When an O atom (bonded to 1 In and 2 Ga; 3.97 Å from the defect) at an O vacancy holding two H (charge 0; as two H on metals; the missing O was bonded to 1 In, 1 Ga and 1 Zn; nearest metals Zn at 2.6 Å, In at 2.6 Å, Ga at 2.7 Å, Zn at 2.9 Å and Zn at 3.2 Å) in underdense amorphous InGaZnO4 of density 5.53 g/cm³ is calculated with HSE06 on r2SCAN geometries (remark: such values missed their lab check; a learned potential made the glass), the quadrupole coupling C_Q of ¹⁷O is 5.71 MHz.